{"compound": "Ti4WGe3", "space_group": "I4/mcm, tetragonal", "system": "(101) facet, film thickness 4.5 Å", "method": "HSE12s", "remark": "doubtful: it includes the strain energy of another functional's geometry", "specific surface energy [J/m^2]": 2.04}
{"compound": "CoPS", "space_group": "P21/c, monoclinic", "system": "(010) facet, film thickness 8.0 Å", "method": "PET-OMat-S (machine-learned potential)", "specific surface energy [J/m^2]": 1.18}
{"compound": "YbZnPb", "space_group": "P63mc, hexagonal", "system": "(10-10) facet, film thickness 16.3 Å", "method": "DFT (LDA)", "remark": "doubtful: it includes the strain energy of another functional's geometry", "specific surface energy [J/m^2]": 1.28}
{"compound": "wolframite-type InVO4", "space_group": "P2/c", "system": "(001) surface, 4.9 Å film", "method": "DFT-HSE06", "specific surface energy [J/m^2]": 0.52}
{"compound": "TiSnS2Se2", "space_group": "Imm2, orthorhombic", "system": "(110) facet, film thickness 10.2 Å", "method": "optB88-vdW", "remark": "doubtful: it includes the strain energy of another functional's geometry", "specific surface energy [J/m^2]": 0.35}
{"compound": "L10 CoNi", "system": "(110) facet, film thickness 8.6 Å", "method": "DFT-PBEsol", "specific surface energy [J/m^2]": 2.83}
{"compound": "MgCd2SSe2", "space_group": "Imm2", "system": "(100) surface, 12.6 Å film", "method": "LAK", "remark": "doubtful: it includes the strain energy of another functional's geometry", "specific surface energy [J/m^2]": 0.49}
{"compound": "MnAu2Ga", "space_group": "Fm-3m", "system": "(110) surface, 6.7 Å film", "method": "optPBE-vdW", "remark": "doubtful: it includes the strain energy of another functional's geometry", "specific surface energy [J/m^2]": 0.76}
{"compound": "LiSrAs", "space_group": "Pnma, orthorhombic", "system": "(010) facet, film thickness 6.7 Å", "method": "r²SCAN+rVV10", "specific surface energy [J/m^2]": 0.84}
{"compound": "Nb2Ni3Si", "space_group": "P63/mmc", "system": "(10-10) surface, 8.3 Å film", "method": "DFT-r2SCAN", "specific surface energy [J/m^2]": 2.60}
{"compound": "CdZn2S2Se", "space_group": "P63mc, hexagonal", "system": "(10-10) facet, film thickness 10.3 Å", "method": "SevenNet-l3i5 (machine-learned potential)", "specific surface energy [J/m^2]": 0.28}
{"compound": "Ti2Ir", "space_group": "I4/mmm", "system": "(100) surface, 4.6 Å film", "method": "DFT (LDA)", "remark": "doubtful: it includes the strain energy of another functional's geometry", "specific surface energy [J/m^2]": 3.37}
{"compound": "monoclinic AlNbO4", "space_group": "C2/m, monoclinic", "system": "(110) facet, film thickness 10.7 Å", "method": "DFT (LDA)", "remark": "doubtful: it includes the strain energy of another functional's geometry", "specific surface energy [J/m^2]": 1.19}
{"compound": "CoPtZn2", "space_group": "Fm-3m, cubic", "system": "(110) facet, film thickness 6.2 Å", "method": "DFT-PBEsol", "specific surface energy [J/m^2]": 1.80}
{"compound": "Pd4Au2Cu5", "space_group": "C2/m, monoclinic", "system": "(100) facet, film thickness 12.8 Å", "method": "r²SCAN+SOC", "remark": "doubtful: it includes the strain energy of another functional's geometry", "specific surface energy [J/m^2]": 1.69}
{"compound": "V3W2Mo3", "space_group": "Immm", "system": "(100) surface, 4.6 Å film", "method": "PET-OMat-S (machine-learned potential)", "specific surface energy [J/m^2]": 3.20}